Calculations on the reaction Si-O + HBr → Si-Br + H-O of one molecule with one Si-O bond in amorphous Si₃₆F₈O₆₈ representing fluorosilicate glass (SiOF) with 7 at.% F (one bond picked for low TS energy, r = 1.62 Å, attacked Si coordination: 1 F + 3 O, leaving O coordination: 2 Si, angle at leaving atom: 133°) with rev-vdW-DF2 on r2SCAN+rVV10 geometries (remark: not checked against measurements; the glass is a bond-switching model) yield a pre-reactive complex energy relative to the separated reactants (free molecule and empty glass) of -0.34 eV.
With r2SCAN+rVV10, we obtain for the reaction Si-O + CH3OH → Si-OCH3 + H-O of one molecule with one Si-O bond in H-free amorphous silicon oxycarbide with 9 at.% C (Si₄₂C₁₀O₆₄ model) (r(Si–O) = 1.68 Å, θ(Si–O–Si) = 125°, one bond selected for low E_product, attacked Si CN = 3 (O) + 1 (C), leaving O CN = 2 (Si)) (remark: not checked against measurements; the glass is a bond-switching model) a pre-reactive complex energy relative to the separated reactants (free molecule and empty glass) of -0.65 eV.
Calculations on the reaction P-O + H2S → P-SH + H-O of one molecule with one P-O bond in Si₃₂P₄O₇₄ model of phosphosilicate glass with one phosphorus atom per eight silicon atoms (attack on P in one PO4 unit, breaking a representative 1.55 Å bond to the O that bridges 1 P and 1 Si at 152°) with r2SCAN+rVV10 (remark: not checked against measurements; the glass is a bond-switching model) yield a pre-reactive complex energy relative to the separated reactants (free molecule and empty glass) of -0.02 eV.
Calculations on the reaction Si-CH3 + HBr → Si-Br + CH4 of one molecule with one Si-CH3 bond in OSG (SiCOH) with one methyl group per Si atom (modeled as Si₂₂C₂₂O₃₃H₆₆) (at a representative bond of 1.84 Å, the attacked Si has O at 1.63, 1.63 and 1.63 Å and C at 1.84 Å, the leaving C has 3 H and 1 Si at angles of 111°, 111°, 111° to the bond) with rev-vdW-DF2 on r2SCAN+rVV10 geometries (remark: not checked against measurements; the glass is a bond-switching model) yield a pre-reactive complex energy relative to the separated reactants (free molecule and empty glass) of -0.07 eV.
Calculations on the reaction Si-O + NH3 → Si-NH2 + H-O of one molecule with one Si-O bond in amorphous SiOₓ with x = 1.5 (modelled as Si44O66) (at one 1.64 Å bond picked for a low transition state, with the attacked Si bonded to 3 O and 1 Si, and the leaving O to 2 Si at an angle of 141° to the bond) with PBE0-D3(BJ) on r2SCAN+rVV10 geometries (remark: not checked against measurements; the glass is a bond-switching model) yield a pre-reactive complex energy relative to the separated reactants (free molecule and empty glass) of -0.49 eV.
Calculations on the reaction In-O + H2 → In-H + H-O of one molecule with one In-O bond in InGaZnO₄ in the amorphous state (single 2.2 Å bond chosen for low ETS, 5 O around the attacked In, 2 Zn and 2 In around the leaving O, whose other bonds make 103°, 104° and 105° with this one) with rev-vdW-DF2 on r2SCAN+rVV10 geometries (remark: not checked against measurements; a learned potential made the glass; other bonds change too; the search is unsure in glasses with a metal; includes a lasting rearrangement of the glass) yield a pre-reactive complex energy relative to the separated reactants (free molecule and empty glass) of 1.03 eV.
With r2SCAN on r2SCAN+rVV10 geometries, we obtain for the reaction Si-N + H2 → Si-H + H-N of one molecule with one Si-N bond in amorphous Si4O5N2 (at one 1.73 Å bond picked as typical, with the attacked Si bonded to 2 O and 2 N, and the leaving N to 3 Si at angles of 131° and 131° to the bond) (remark: not checked against measurements; a learned potential made the glass) a pre-reactive complex energy relative to the separated reactants (free molecule and empty glass) of -0.03 eV.
With rev-vdW-DF2 on r2SCAN+rVV10 geometries, we obtain for the reaction Mg-O + NH3 → Mg-NH2 + H-O of one molecule with one Mg-O bond in CaMgSi₂O₆ in the amorphous state (typical Mg–O bond of 1.96 Å, with 4 O around the attacked Mg and 1 Si, 1 Mg and 1 Ca on the leaving O, at angles of 104° and 127° to the bond) (remark: not checked against measurements; a learned potential made the glass; other bonds change too; the search is unsure in glasses with a metal) a pre-reactive complex energy relative to the separated reactants (free molecule and empty glass) of 0.20 eV.
With r2SCAN+rVV10, we obtain for the reaction Si-H + H2 → Si-H + H2 of one molecule with one Si-H bond in silicon-rich hydrogenated amorphous silicon nitride (SiN:H) with 13% H (modelled as Si52N56H16) (at one 1.49 Å bond picked for a low transition state, with the attacked Si bonded to 1 H, 2 N and 1 Si, and the leaving H to 1 Si) (remark: not checked against measurements; the glass is a bond-switching model) a pre-reactive complex energy relative to the separated reactants (free molecule and empty glass) of -0.10 eV.
With PBE0-D3(BJ) on r2SCAN+rVV10 geometries, we obtain for the reaction B-O + HCl → B-Cl + H-O of one molecule with one B-O bond in borosilicate glass with four B to 15 Si (modelled as Si30B8O72) (at one 1.36 Å bond picked as typical, with the attacked B bonded to 3 O, and the leaving O to 1 B and 1 Si at an angle of 149° to the bond) (remark: not checked against measurements; the glass is a bond-switching model) a pre-reactive complex energy relative to the separated reactants (free molecule and empty glass) of -0.23 eV.
Calculations on the reaction Si-O + HCl → Si-Cl + H-O of one molecule with one Si-O bond in HfSiO₄ in the amorphous state (scission of a representative 1.62 Å bond, with 4 O around the attacked silicon and 2 Si subtending 138° at the leaving oxygen) with r2SCAN+rVV10 (remark: not checked against measurements; a learned potential made the glass; other bonds change too; the search is unsure in glasses with a metal) yield a pre-reactive complex energy relative to the separated reactants (free molecule and empty glass) of 0.82 eV.
With r2SCAN on r2SCAN+rVV10 geometries, we obtain for the reaction Si-C + CH3OH → Si-OCH3 + H-C of one molecule with one Si-C bond in SiBCN (amorphous, 8 at% H, model formula Si₂₈B₂₄N₅₄C₈H₁₀) (one site chosen for a low TS energy: bond length 1.82 Å, Si under attack bound to 3 N and 1 C, departing C bound to 1 B and 2 Si at 106° and 133° from the bond) (remark: not checked against measurements; the glass is a bond-switching model; other bonds change too; this glass's gap and easiest reactions may be those of defects; counted from a lower form of the glass) a pre-reactive complex energy relative to the separated reactants (free molecule and empty glass) of -0.33 eV.
With PBE0-D3(BJ) on r2SCAN+rVV10 geometries, we obtain for the reaction Si-O + NH3 → Si-NH2 + H-O of one molecule with one Si-O bond in Zn₂SiO₄ in the amorphous state (for one 1.6 Å Si–O bond chosen for a low-energy transition state, attacked Si bonded to 4 O, leaving O bonded to 1 Si and 1 Zn with a bond angle of 109°) (remark: not checked against measurements; a learned potential made the glass; other bonds change too; the search is unsure in glasses with a metal; includes a lasting rearrangement of the glass) a pre-reactive complex energy relative to the separated reactants (free molecule and empty glass) of -0.85 eV.
Calculations on the reaction Si-O + CH3OH → Si-OCH3 + H-O of one molecule with one Si-O bond in amorphous organosilicate dielectric (SiCOH) averaging 0.33 methyl groups per silicon atom (simulated as Si₃₀C₁₀O₅₅H₃₀) (r(Si–O) = 1.63 Å, θ(Si–O–Si) = 151°, one bond selected for low E_product, attacked Si CN = 3 (O) + 1 (C), leaving O CN = 2 (Si)) with PBE0-D3(BJ) on r2SCAN+rVV10 geometries (remark: not checked against measurements; the glass is a bond-switching model) yield a pre-reactive complex energy relative to the separated reactants (free molecule and empty glass) of -0.10 eV.
Calculations on the reaction C=C + HCl → C(Cl)-CH of one molecule with one C=C bond in hydrogenated a-C containing 36 atom % H (C₉₆H₅₄ supercell) (at a typical 1.36 Å C=C bond, attacked C bonded to 3 C, the other C bonded to 3 C at 117° and 117° to the bond) with r2SCAN on r2SCAN+rVV10 geometries (remark: not checked against measurements; the glass is a bond-switching model; the molecule is no longer intact at the start) yield a pre-reactive complex energy relative to the separated reactants (free molecule and empty glass) of 1.26 eV.
Calculations on the reaction Ti-O + NH3 → Ti-NH2 + H-O of one molecule with one Ti-O bond in TiSi₂O₆ in the amorphous state (for one 1.82 Å Ti–O bond chosen for its low-energy transition state, attacked Ti coordinated by 4 O, leaving O by 2 Ti, Ti–O–Ti angle 131°) with PBE0-D3(BJ) on r2SCAN+rVV10 geometries (remark: not checked against measurements; a learned potential made the glass; the search is unsure in glasses with a metal) yield a pre-reactive complex energy relative to the separated reactants (free molecule and empty glass) of -0.88 eV.
With rev-vdW-DF2 on r2SCAN+rVV10 geometries, we obtain for the reaction In-O + NH3 → In-NH2 + H-O of one molecule with one In-O bond in In₂O₃ in the amorphous state (one In–O bond (2.1 Å, chosen for a low saddle-point energy), In under attack 5-fold coordinated by O, leaving O 4-fold by In at 109°, 122° and 123° to the bond) (remark: not checked against measurements; a learned potential made the glass; other bonds change too; the search is unsure in glasses with a metal; includes a lasting rearrangement of the glass) a pre-reactive complex energy relative to the separated reactants (free molecule and empty glass) of 1.01 eV.
With r2SCAN on r2SCAN+rVV10 geometries, we obtain for the reaction Al-O + NH3 → Al-NH2 + H-O of one molecule with one Al-O bond in LaAlO₃ in the amorphous state (at one 1.78 Å bond picked for a low transition state and for a low product, with the attacked Al bonded to 4 O, and the leaving O to 3 Al and 1 La at angles of 91°, 92° and 175° to the bond) (remark: not checked against measurements; a learned potential made the glass; the search is unsure in glasses with a metal) a pre-reactive complex energy relative to the separated reactants (free molecule and empty glass) of -0.61 eV.
Calculations on the reaction Si-Si + NH3 → Si-NH2 + H-Si of one molecule with one Si-Si bond in Si₄₀O₇₀ model of amorphous SiOₓ with x = 1.75 (at one representative 2.32 Å bond, attacked Si coordinated to 3 O and 1 Si, leaving Si coordinated to 2 O and 2 Si at 106°, 106° and 117° to that bond) with rev-vdW-DF2 on r2SCAN+rVV10 geometries (remark: not checked against measurements; the glass is a bond-switching model; other bonds change too) yield a pre-reactive complex energy relative to the separated reactants (free molecule and empty glass) of -0.15 eV.
With r2SCAN+rVV10, we obtain for the reaction Si-O + H2 → Si-H + H-O of one molecule with one Si-O bond in La₂Si₂O₇ in the amorphous state (at one 1.63 Å bond of the attacked SiO4 unit, selected for low transition-state energy, the leaving O bound to 1 Si and 2 La at 99° and 124° from the bond) (remark: not checked against measurements; a learned potential made the glass; other bonds change too; the search is unsure in glasses with a metal; includes a lasting rearrangement of the glass) a pre-reactive complex energy relative to the separated reactants (free molecule and empty glass) of 0.81 eV.
Calculations on the reaction Al-O + HCl → Al-Cl + H-O of one molecule with one Al-O bond in Al₂SiO₅ in the amorphous state (for one 1.92 Å Al–O bond chosen for its low-energy transition state, attacked Al coordinated by 5 O, leaving O by 3 Al, Al–O–Al angles 124° and 127° to that bond) with PBE0-D3(BJ) on r2SCAN+rVV10 geometries (remark: not checked against measurements; a learned potential made the glass; the search is unsure in glasses with a metal) yield a pre-reactive complex energy relative to the separated reactants (free molecule and empty glass) of -0.61 eV.
With PBE0-D3(BJ) on r2SCAN+rVV10 geometries, we obtain for the reaction Si-C + CH3OH → Si-OCH3 + H-C of one molecule with one Si-C bond in a-SiC:H with 42 at.% H (modeled as Si₄₀C₄₄H₆₀) (at a 1.86 Å scissile bond chosen as representative, where the attacked silicon has 1 H and 3 C ligands and the leaving carbon binds 4 Si, its other bonds at 95°, 104° and 109° to this one) (remark: not checked against measurements; the glass is a bond-switching model) a pre-reactive complex energy relative to the separated reactants (free molecule and empty glass) of 0.39 eV.
With r2SCAN+rVV10, we obtain for the reaction S-S + CH3OH → S-OCH3 + H-S of one molecule with one S-S bond in amorphous GeS2 (at one 2.06 Å bond picked for a low transition state, with the attacked S bonded to 1 S and 1 Ge, and the leaving S to 1 S and 1 Ge at an angle of 100° to the bond) (remark: not checked against measurements; a learned potential made the glass) a pre-reactive complex energy relative to the separated reactants (free molecule and empty glass) of -0.66 eV.
Calculations on the reaction Si-O + HCl → Si-Cl + H-O of one molecule with one Si-O bond in bond-switching model of amorphous SiO₂ at normal density (for one 1.64 Å Si–O bond chosen for its low-energy transition state, attacked Si coordinated by 4 O, leaving O by 2 Si, Si–O–Si angle 113°) with r2SCAN on r2SCAN+rVV10 geometries (remark: not checked against measurements; the glass is a bond-switching model) yield a pre-reactive complex energy relative to the separated reactants (free molecule and empty glass) of -0.06 eV.